Computed values

Crystal  Symmetry  Method  Remark  300 K thermoelectric power (TEP) without doping [μV K⁻¹]  600 K thermoelectric power (TEP) without doping [μV K⁻¹]  900 K thermoelectric power (TEP) without doping [μV K⁻¹]
mixed-valence perovskite AuCsI3  -  r2SCAN + SOC  The undoped crystal's own electrons and holes change the coefficient by 10 μV/K or more up to 10¹⁹ per cm³ at 600 K and up to 10¹⁹ at 900 K, and the second set's often at heavier doping and lower temperature too. Those values, of which some even have their sign reversed, hang on the gap, and on giving electrons and holes the same relaxation time. r2SCAN usually makes a gap too narrow. HSE06 gives these bands a gap of 0.73 eV  -49  -57  -68
AgCsCl3  I4/mmm, tetragonal  HSE06 + SOC  -  -5  -10  -11